crystal	case	functional	remark	core-level Pt 4f7/2 binding energy (from the Fermi level, calibrated to one measured line) [eV]	core-level Pt 4f7/2 binding-energy shift (relative to the substrate's own line) [eV]
bare Pt(111)	surface Pt atom (bonded to H and 9 Pt; 0.1 Å above the adsorbate-free surface's top heavy atom) beside the adsorbed product of the step OH* → O* + H* (earlier: OH is adsorbed alone), coverage 0.94 per nm²	PBEsol ΔSCF on r2SCAN+rVV10 geometries	the program warned about the relaxation's electronic state; the product may have lower forms	71.47	0.41